Relaxed structures from a DFT study of the gas-phase abstraction V(N(CH3)2)4 + H → V(CH3NCH2)(N(CH3)2)3 + H2

They can include metastable forms and fragments. Learned potentials proposed many of the starting structures.

The reactants' complex (8 C, 25 H, 4 N and 1 V atoms, triplet), relaxed in ωB97X-D3(BJ):
38
pbc="F F F"
V 0.037 -0.11 0.02
C -1.32 0.835 -2.352
H -2.129 0.284 -1.849
H -1.717 1.824 -2.655
H -1.06 0.286 -3.279
N -0.181 0.974 -1.467
C 0.945 1.633 -2.1
H 1.802 1.671 -1.411
H 0.692 2.672 -2.389
H 1.27 1.104 -3.018
C -1.837 -1.406 1.799
H -1.795 -1.055 2.85
H -2.833 -1.864 1.643
H -1.078 -2.194 1.675
N -1.601 -0.328 0.86
C -2.531 0.771 1.02
H -2.285 1.585 0.322
H -2.508 1.186 2.048
H -3.572 0.45 0.818
C 1.914 -0.079 2.217
H 1.458 0.094 3.212
H 1.854 -1.156 2
H 2.984 0.195 2.292
N 1.248 0.681 1.178
C 1.236 2.106 1.443
H 0.681 2.636 0.655
H 2.264 2.517 1.473
H 0.757 2.342 2.414
C 2.079 -1.981 -0.813
H 2.449 -2.934 -0.388
H 2.692 -1.165 -0.401
H 2.251 -2.018 -1.907
N 0.681 -1.77 -0.492
C -0.185 -2.782 -1.064
H -0.079 -2.843 -2.165
H -1.238 -2.555 -0.837
H 0.044 -3.785 -0.654
H -1.387 4.176 -0.698
